We ran rev-vdW-DF2 on dissociation of adsorbed AlHI into AlI* and H* on Al-terminated Ni2Al3(10-11) and found that its Al-H separation at the saddle point for the dissociating bond is 3.00 Å, its ν_imag of the transition state (magnitude, slab frozen) is 249 cm⁻¹ and its ΔE_ZPE‡ for the forward reaction is -0.05 eV.
When an In atom (bonded to 6 O; 3.44 Å from the defect) at an O vacancy with one H 6.8 Å away (charge +1; as H on metal; the missing O was bonded to 2 In, 1 Ga and 1 Zn; the metals nearest to the vacant site are Zn at 1.9 Å, In at 1.9 Å, Ga at 2.3 Å, In at 2.5 Å and In at 3.4 Å) in amorphous In-Ga-Zn oxide (In:Ga:Zn = 3:2:1) is calculated with LAK on r2SCAN geometries (remark: such values missed their lab check, which had only other elements; a learned potential made the glass; includes a lasting rearrangement of the glass), the nuclear quadrupole interaction constant C_Q(¹¹⁵In) is 187 MHz.
We ran DD-PBE0 on HSE06 geometries on oxygen at an interstitial site adjacent to fluorine at an interstitial site in zinc blende SiGe (an ordered alloy, charge 0, spin 1/2, about Cs symmetry, nucleus: Ge with 4 Si at 2.40 Å, 3.83 Å from the atom with the most spin) (remark: this charge is never the stable one; sensitive to the k-mesh; the isotropic part lacks core polarization) and found that its ⁷³Ge isotropic HF parameter a is -11.5 MHz and its anisotropic ⁷³Ge hyperfine coupling constant b (A∥ = a + 2b) is -2.56 MHz.
We ran LAK on r2SCAN geometries on a Ga atom (neighbours O at 1.85, 1.96, 1.97 and 2.19 Å; H at 1.60 Å; nearest metal Ga at 3.04 Å; 1.6 Å from the defect) at interstitial H (charge -1; as H on metal; nearest metals Ga at 1.6 Å, Zn at 2.1 Å, In at 2.8 Å, Zn at 3.0 Å and Zn at 3.2 Å) in amorphous multicomponent oxide with In, Ga and Zn cations in a mole ratio of 1:2:1 (remark: such values missed their lab check; a learned potential made the glass; usually not the lowest form at this charge) and found that its gallium-71 quadrupolar coupling C_Q is -31.9 MHz and its electric field gradient asymmetry parameter is 0.26.